Computed values

crystal & symmetry & system & theory & d$_{min}$(Zn–Se), q = +2 [Å] & d$_{min}$(Zn–S), q = 0 [Å] \\
\hline
Ge$_4$Se$_3$S & P$\bar{1}$, No. 2 & Zn interstitial defect (Zn$_{\mathrm{i}}$), chemically ordered alloy & hybrid DFT (HSE06) & 2.41 & 2.30 \\